Calculated properties

revPBE run on TiBiMn2O6 (R3) finished: net moment = 0.1 μB/atom
GGA-PBEsol run on monoclinic VPtTe4 (P2/m) finished: net moment = 0.3 μB/atom